Calculated properties

elementary step RhCl(CO)2(ads) + H(ads) → Rh(CO)2(ads) + HCl(ads) on RhAl(110) (Al/Rh termination) precovered with 11.9 H atoms/nm², cell cross-section 1.01 nm^2 by rev-vdW-DF2 -> Rh-Cl distance in the transition state (breaking bond) 2.62 Å, Cl-H distance in the transition state (forming bond) 1.77 Å, magnitude of the transition state's imaginary frequency (rigid slab) 558 cm-1, net Bader charge on the adsorbate in the transition state -1.09 e, zero-point correction to the forward barrier -0.06 eV